Calculated properties

1. AgAuSiSe3 (Cc), temperature: 600, bands: hse06, carriers: electrons, doping: 19: r2SCAN's bands fitted to HSE06's (with spin-orbit coupling) Eg of the adopted band structure in HSE06 with spin-orbit interaction 2.40 eV
2. Ti3Co2Cu2Sb4 (P-4m2, No. 115), temperature: 300, bands: hse06, carriers: electrons, doping: 19: r2SCAN's bands fitted to HSE06's (with spin-orbit coupling) Eg of the adopted band structure in HSE06 with spin-orbit interaction 0.54 eV
3. Y3AgCuAuTe6 (P3, No. 143), temperature: 900, bands: hse06, carriers: holes, doping: 19: r2SCAN's bands fitted to HSE06's (with spin-orbit coupling) Eg of the adopted band structure in HSE06 with spin-orbit interaction 1.22 eV
4. BeZnSb4 (P4_1, No. 76), temperature: 600, bands: hse06, carriers: electrons, doping: 19: r2SCAN's bands fitted to HSE06's (with spin-orbit coupling) Eg of the adopted band structure in HSE06 with spin-orbit interaction 1.07 eV
5. ordered CdSe1.5S0.5 (Pc, No. 7): r2SCAN's bands fitted to HSE06's (with spin-orbit coupling) Eg of the adopted band structure in HSE06 with spin-orbit interaction 1.59 eV
6. Bi2SeS2 (Pnma, No. 62): r2SCAN's bands fitted to HSE06's (with spin-orbit coupling) Eg of the adopted band structure in HSE06 with spin-orbit interaction 1.24 eV
7. ZnInGaO4 (indium gallium zinc oxide) (Imma, No. 74), temperature: 300, bands: hse06, carriers: electrons, doping: 19: r2SCAN's bands fitted to HSE06's (with spin-orbit coupling) Eg of the adopted band structure in HSE06 with spin-orbit interaction 3.38 eV
8. Sc2Se3 (scandium(III) selenide) (Fddd, No. 70), temperature: 900, bands: hse06, carriers: electrons, doping: 19: r2SCAN's bands fitted to HSE06's (with spin-orbit coupling) Eg of the adopted band structure in HSE06 with spin-orbit interaction 1.30 eV
9. SrNb2Se4 (Pbcm, No. 57), temperature: 600, bands: hse06, carriers: holes, doping: 19: r2SCAN's bands fitted to HSE06's (with spin-orbit coupling) Eg of the adopted band structure in HSE06 with spin-orbit interaction 1.06 eV
10. KSnSb (R3m, No. 160), temperature: 600, bands: hse06, carriers: electrons, doping: 19: r2SCAN's bands fitted to HSE06's (with spin-orbit coupling) Eg of the adopted band structure in HSE06 with spin-orbit interaction 0.68 eV
11. ordered Cd0.5Zn0.5Sb (P2_1/c, No. 14), temperature: 600, bands: hse06, carriers: holes, doping: 19: r2SCAN's bands fitted to HSE06's (with spin-orbit coupling) Eg of the adopted band structure in HSE06 with spin-orbit interaction 0.47 eV
12. Sr2GeI2 (P2_1/m, No. 11), temperature: 600, bands: hse06, carriers: holes, doping: 19: r2SCAN's bands fitted to HSE06's (with spin-orbit coupling) Eg of the adopted band structure in HSE06 with spin-orbit interaction 0.59 eV
13. ordered RuIn0.5Ga2Al0.5 (Pnnm, No. 58), temperature: 600, bands: hse06, carriers: holes, doping: 19: r2SCAN's bands fitted to HSE06's (with spin-orbit coupling) Eg of the adopted band structure in HSE06 with spin-orbit interaction 0.35 eV
14. ordered Sn0.5Ge0.5Te (R3m, No. 160): r2SCAN's bands fitted to HSE06's (with spin-orbit coupling) Eg of the adopted band structure in HSE06 with spin-orbit interaction 0.49 eV
15. In4S3 (C2/m, No. 12), temperature: 900, bands: hse06, carriers: holes, doping: 19: r2SCAN's bands fitted to HSE06's (with spin-orbit coupling) Eg of the adopted band structure in HSE06 with spin-orbit interaction 1.71 eV
16. Te2S (C2), temperature: 600, bands: hse06, carriers: holes, doping: 19: r2SCAN's bands fitted to HSE06's (with spin-orbit coupling) Eg of the adopted band structure in HSE06 with spin-orbit interaction 1.20 eV